DFT results

| crystal | space group | functional | theoretical smallest valence-to-conduction band separation at the same k-point [eV] |
|---|---|---|---|
| Ca4TeSeS2 | R-3m | HSE06 | 2.98 |
| Sr2GaOsO6 | C2, no. 5 | r2SCAN+rVV10 | 1.23 |